First-principles data

AgCd₂GaSe₄ [I4̄2m, tetragonal] / AFQMC on cohesion (against r²SCAN+rVV10) / correction by AFQMC to the cohesive energy -0.12 eV per atom
SrAuO₂ [C2/m, monoclinic] / AFQMC on cohesion (against r²SCAN) / correction by AFQMC to the cohesive energy -0.08 eV per atom
HgInPSe [R3m, rhombohedral] / AFQMC on cohesion (against r²SCAN) / correction by AFQMC to the cohesive energy 0.10 eV per atom
PbGa₂Br₄ [Cmmm, orthorhombic] / AFQMC on cohesion (against r²SCAN+rVV10) / correction by AFQMC to the cohesive energy 0.01 eV per atom
chalcopyrite CuGaS2 [I-42d] / AFQMC on cohesion (against r²SCAN) / correction by AFQMC to the cohesive energy 0.05 eV per atom
galena (lead sulfide) / AFQMC on cohesion (against r²SCAN) / correction by AFQMC to the cohesive energy 0.23 eV per atom
barium zincate (BaZnO₂) [P3₁21, trigonal] / AFQMC on cohesion (against r²SCAN+rVV10) / correction by AFQMC to the cohesive energy -0.24 eV per atom
germanium monosulfide (GeS) [Cmcm, orthorhombic] / AFQMC on cohesion (against r²SCAN+rVV10) / correction by AFQMC to the cohesive energy -0.12 eV per atom
LiCaAsO4 [Cmcm] / AFQMC on cohesion (against r²SCAN) / correction by AFQMC to the cohesive energy 0.00 eV per atom
Hg₃BeS₄ [I4̄2m, tetragonal] / AFQMC on cohesion (against r²SCAN+rVV10) / correction by AFQMC to the cohesive energy -0.12 eV per atom
LiCaN [Pnma, orthorhombic] / AFQMC on cohesion (against r²SCAN) / correction by AFQMC to the cohesive energy -0.09 eV per atom
Be2Si2AsP3 [C2] / AFQMC on cohesion (against r²SCAN) / correction by AFQMC to the cohesive energy 0.04 eV per atom
Ba₂(O₂)F₂ [C2/m, monoclinic] / AFQMC on cohesion (against r²SCAN) / correction by AFQMC to the cohesive energy -0.08 eV per atom
CaAs₂ [Pna2₁, orthorhombic] / AFQMC on cohesion (against r²SCAN) / correction by AFQMC to the cohesive energy -0.13 eV per atom
Li2HgSnSe4 [I-42m] / AFQMC on cohesion (against r²SCAN) / correction by AFQMC to the cohesive energy 0.08 eV per atom
mercury tungstate (HgWO₄) [C2/c, monoclinic] / AFQMC on cohesion (against r²SCAN) / correction by AFQMC to the cohesive energy 0.05 eV per atom
NaSrAs [P6̄2m, hexagonal] / AFQMC on cohesion (against r²SCAN+rVV10) / correction by AFQMC to the cohesive energy -0.22 eV per atom
half-Heusler lithium zinc arsenide / AFQMC on cohesion (against r²SCAN) / correction by AFQMC to the cohesive energy -0.01 eV per atom
antifluorite sodium oxide / AFQMC on cohesion (against r²SCAN) / correction by AFQMC to the cohesive energy 0.05 eV per atom
CdIn₂GeN₄ [I4̄2m, tetragonal] / AFQMC on cohesion (against r²SCAN) / correction by AFQMC to the cohesive energy 0.11 eV per atom
Li₂HgCl₄ [I4̄2m, tetragonal] / AFQMC on cohesion (against r²SCAN+rVV10) / correction by AFQMC to the cohesive energy -0.01 eV per atom
anti-Ruddlesden-Popper Sr4P2O [I4/mmm] / AFQMC on cohesion (against r²SCAN+rVV10) / correction by AFQMC to the cohesive energy -0.26 eV per atom
RbK2Ag3Sb2 [R-3m] / AFQMC on cohesion (against r²SCAN+rVV10) / correction by AFQMC to the cohesive energy -0.14 eV per atom
cristobalite-type germanium dioxide [P4₁2₁2, tetragonal] / AFQMC on cohesion (against r²SCAN) / correction by AFQMC to the cohesive energy 0.04 eV per atom